Calculated properties

Formula; Functional; Remark; ΔG of adsorption at 200 °C and a pressure of 10 Pa, harmonic adsorbate model [eV]; ΔG of adsorption at 300 °C and a pressure of 10 Pa, harmonic adsorbate model [eV]; ΔG of adsorption at 400 °C and a pressure of 10 Pa, harmonic adsorbate model [eV]
CHCCCH(ads) on Ru(10-15); rev-vdW-DF2; this method missed its lab check on binding energies; -3.64; -3.36; -3.08